Simulation summary

DD-r²SCAN gives a substitutional chromium impurity at the hafnium site in monoclinic HfO2 (total spin moment of 3 μB in the -1 charge state and 4 μB in the -2 charge state) (remark: such values missed their lab check) a vertical emission energy if radiative (electron capture at charge -1) of 0.14 eV and a vertical photoionization energy (electron release from charge -2) of 3.72 eV.